First-principles data

crystal, space group, system, theory, remark, result
two-atom system of uncharged He and N in free space, -, "lowest electronic state found, head-on collision, by centre-of-mass energy", scalar-relativistic CCSD(T), not checked against measurements, distance of closest approach (at 1 eV) 1.652 Å; distance of closest approach (at 3 eV) 1.347 Å; distance of closest approach (at 10 eV) 0.747 Å; distance of closest approach (at 30 eV) 0.549 Å; distance of closest approach (at 100 eV) 0.3753 Å; distance of closest approach (at 300 eV) 0.2351 Å
"Pd2Si (Fe2P-type) (11-20) plane, Pd-terminated, no roughness or adsorbates", -, "cut with its top layer 0.44 Å above the next (Pd) layer, primitive surface cell", r2SCAN + Boltzmann transport, this method missed its lab check on pure metals, "diffuseness 1 - p of electron scattering (share of drift momentum lost, 0 if specular) 0.182; added resistivity times thickness per surface of a thick film (averaged over current directions) 5.97 μΩ cm nm; added resistivity times thickness per surface of a thick film (current along [0001]) 4.07 μΩ cm nm; added resistivity times thickness per surface of a thick film (current along [1-100]) 7.88 μΩ cm nm; diffuseness 1 - p of electron scattering (share of drift momentum lost, 0 if specular) (before relaxation) 0.226; added resistivity times thickness per surface of a thick film (if it were fully diffuse) 32.79 μΩ cm nm"
scission of surface-bound MoO2(CH3)F into surface-bound MoO2F and CH3 on Mo(110), -, -, r2SCAN+rVV10//rev-vdW-DF2, the same calculation in rev-vdW-DF2 missed its lab check, activation barrier from the adsorbed reactant 0.24 eV
two-atom system of uncharged Cr and Y in free space, -, "lowest electronic state found, classical scattering by the repulsive part of the potential, by centre-of-mass energy", scalar-relativistic r2SCAN, not checked against measurements, momentum-transfer cross section (at 100 eV) 3.76 Å²; momentum-transfer cross section (at 300 eV) 2.39 Å²; momentum-transfer cross section (at 1000 eV) 1.32 Å²; momentum-transfer cross section (at 3000 eV) 0.662 Å²
polar Pca2₁ ZrO2 containing Ba on 3.12% of cation sites together with compensating O-site vacancies on 1.56% of O sites, -, "clamped to the polar phase's (111) plane at -3% biaxial strain, in its own lowest orientation, one quasi-random Zr31BaO63 cell", LDA, not checked against measurements, shortest edge of the pseudocubic cell 4.966 Å; middle edge of the pseudocubic cell 4.998 Å; longest edge of the pseudocubic cell 5.167 Å
Ni3Sn, P63/mmc, -, RPBE, not checked against measurements, Fermi surface area summed over both spins 23.0 Å⁻²; mean Fermi velocity 3.86 ×10⁵ m/s; density of states at the Fermi level 0.582 states/(eV atom)
"Ru (0001), bare", -, "RuO4 adsorbed on a full inhibitor layer of 1,3-dimethylimidazol-2-ylidene (bound by IMe → C5H7N2* + ½ H2; 3.8 per nm²), less one molecule per cell,, 1.57 nm² cell", r2SCAN+rVV10, -, shortest distance from the molecule's O to the surface's Ru 1.91 Å; height of the precursor's Ru above the undisturbed layer's top heavy atom -1.7 Å; net Bader charge of the adsorbed molecule -2.06 e
melt-quenched amorphous InGaZnO4 (quench rate 3 K/ps), -, "O atom (bonded to 1 In and 2 Ga at 1.86 to 2.13 Å), defect-free, quenched sample 7", r2SCAN with semicore states, such values missed their lab check; a learned potential made the glass, quadrupole coupling C_Q of ¹⁷O 5.93 MHz
ruthenium monoaluminide, Pm-3m, "freestanding 2.95-nm-thick (110)-oriented thin film, 14 atomic layers, with 7.9 N atoms/nm² adsorbed in an ordered layer on the top face", PBEsol on rescaled r2SCAN geometries, not checked against measurements, "adsorption energy per N atom (against ½ N2, negative if bound, without zero-point energy) -0.31 eV"
monoclinic (P21/c) HfO2 with Lu on 6.25% of the cation sites and Ta on 6.25% of the cation sites, -, "stress-free, one quasi-random Hf28Lu2Ta2O64 cell", r2SCAN+rVV10, -, mean Bader charge of Lu 2.21 e; mean Bader charge of Hf 2.72 e; mean Bader charge of Ta 3.04 e; mean Bader charge of O -1.35 e
(101)-oriented α-cristobalite SiO2 with 4.9 single surface silanol groups per square nanometer, -, "etch step (*O)SiF3 + HCl(g) → *OH + SiClF3(g) (HCl breaking the last Si-O back bond), 1.63 nm² cell", r2SCAN+rVV10, this method missed its lab check on barriers, activation barrier (from the adsorbed state) 1.19 eV; transition-state energy (relative to the separated reactants) 0.76 eV; reverse barrier (from the adsorbed products) 0.60 eV
aqueous reaction between HF and SiCl2(OH)-Cl that breaks the Si–Cl bond, -, "3 further explicit waters, etchant at 1 mol/L, associative path", PBE0-D3(BJ)/SMD//B3LYP-D4, this method missed its lab check, "Gibbs energy barrier at 25 °C (largest rise from the reactants or any minimum reached first) 48.7 kJ/mol; log10 of the Eyring rate per bond in s⁻¹ (25 °C, 1 mol/L of etchant) 4.3"
"single Pb atom on a pristine 2D InSe sheet, one monolayer thick and freestanding", -, where it lands, r2SCAN+rVV10, this method missed its lab check, distance from the sheet's mid-plane 4.48 Å
diffusion of the interstitial C along the (112)[1-10] symmetric tilt grain boundary in C11b WSi2, -, -, GGA-PBEsol, not checked against measurements, "migration barrier (along [1-10]) 1.82 eV; migration barrier (along [11-1]) 1.52 eV; migration barrier in the easiest direction minus the bulk's 0.60 eV; migration barrier in the easiest direction minus the bulk's, plus the segregation energy -1.71 eV"
gallium mononitride, P63mc, "wurtzite structure, under a constant hydrostatic tension of 2 GPa, in tension along [2-1-10], other stresses relaxed, stress and strain counted from the hydrostatic state", r²SCAN, -, strain enthalpy (at 30% tensile strain) 534.2 meV/atom
bare Pnma-NiSi(010) (shortest cell edge along b), -, "surface Ni atom (bonded to 5 Si, and to Ga of the adsorbate; 0.1 Å below the adsorbate-free surface's top heavy atom) beside intact adsorbed GaEt3, coverage 0.89 per nm²", r2SCAN ΔSCF on r2SCAN+rVV10 geometries, "its lab check passed, but had no case like this; the thin slab distorts; the surface is metastable, as it has a lower form; partly dissociated, with a bond stretched by over 18%; at best metastable, as a reacted form is lower", core-level Ni 2p3/2 binding-energy shift (relative to the substrate's own line) -0.58 eV; initial-state part of the Ni 2p3/2 shift (relative to the substrate's own line) -0.59 eV; final-state (screening) part of the Ni 2p3/2 shift (relative to the substrate's own line) 0.01 eV
polar o-ZrO2 with 6.25% of the cations replaced by Ti, -, "(001) film at -2% biaxial strain, one quasi-random Zr30Ti2O64 cell, lowest unconstrained path found for polarization reversal in 32 formula units", r2SCAN+rVV10, not checked against measurements; the path passes a structure below both polar states, switching barrier 26.1 meV per formula unit
the aqueous cleavage of the Si-H bond of SiH(SiH3)2-H (a cluster model of silicon) by water (helped by ethylenediamine), -, "3 further explicit waters, etchant at 1 mol/L, associative path", ωB97M-V/SMD//B3LYP-D4, this method missed its lab check, "Gibbs energy of the reactant complex relative to the separated reactants (25 °C) 28.2 kJ/mol; Gibbs energy of the first transition state relative to the separated reactants (Si-O forms, 25 °C) 66.5 kJ/mol; Gibbs energy of the intermediate relative to the separated reactants (adduct, 25 °C) 58.4 kJ/mol; Gibbs energy of the second transition state relative to the separated reactants (Si-H breaks and H transfer, 25 °C) 85.2 kJ/mol; Gibbs energy of the product complex relative to the separated reactants (25 °C) -33.6 kJ/mol"
an O vacancy with added H near the interface of amorphous Al2O3 on amorphous In3GaZn2O8, -, 1.3 Å into the amorphous In3GaZn2O8 from interface 1, HISS, one site in one model; the glass itself may hold the carrier; the passivant doesn't stay bonded at the defect; includes a wider rearrangement of the stack; the same calculation in HSE06 missed its lab check, transition level above valence band of amorphous In3GaZn2O8 (+3/+1) 3.19 eV
"acetylacetone (enol) adsorbed on fluorinated rutile SnO2(110), with 4.7 terminal F and 4.7 bridging F per nm²", -, "coverage 0.78 per nm², intact", r2SCAN+rVV10, -, deformation energy of the surface 1.08 eV; deformation energy of the adsorbate 0.37 eV; interaction energy of the deformed adsorbate and surface -2.47 eV; nonlocal dispersion term of the adsorption energy -0.39 eV
H3PO4-induced Zr–O bond scission in Zr(OH)3-OSi(OH)3 (a cluster representing zirconium silicate) in water, -, "3 further explicit waters, etchant at 1 mol/L, an alternative to the lowest path found, a path on which the metal first binds the new group", r2SCAN-D4/SMD//B3LYP-D4, "this method missed its lab check; the metal has fewer neighbors than in many solids, so may react far more easily than its film; the metal may hold too few waters; ωB97M-V's barriers on metals are below measured ones; forms with a further bridge, which can be much lower, were left out", Gibbs energy barrier at 25 °C (largest rise from the reactants or any minimum reached first) 47.6 kJ/mol
the reaction cyclo[C(CCH)CCHCHCH]* → cyclo[C(C)CCHCHCH]* + CH* on Al/Ni-terminated NiAl(110), -, -, rev-vdW-DF2, this method missed its lab check, activation barrier from the adsorbed reactant 1.48 eV
Mo adatom on a freestanding h-BN monolayer, -, -, rev-vdW-DF2, the conduction band edge is a weakly bound state; such values missed their lab check, transition level below conduction band (+1/0) 3.51 eV
gas-phase dissociative electron attachment e⁻ + GeCl3(OEt) → GeCl2(OEt) + Cl⁻, -, -, ωB97M-V//ωB97X-D3(BJ), not checked against measurements, thermochemical threshold energy at 0 K 0.29 eV